formula; symmetry; functional; index of refraction computed with r²SCAN; r²SCAN-calculated refractive index anisotropy Δn
KHgAu(CN)3; C2/m; r2SCAN, on the structure from r2SCAN+rVV10, of the electrons alone, at long wavelengths; 1.838; 0.114
Li2BeP4O12; P-421c; r2SCAN, on the structure from HSE06, of the electrons alone, at long wavelengths; 1.543; 0.010